| compound | symmetry | method | result |
|---|---|---|---|
| Li<sub>2</sub>NiGaO<sub>4</sub> | P2/m, No. 10 | r²SCAN+U | E above hull 35 meV atom⁻¹; crystal density 4.98 g cm⁻³ |
| NaPtPS<sub>4</sub> | I4/mcm, No. 140 | r²SCAN+SOC | electronic band gap at the r2SCAN+SOC level 1.72 eV |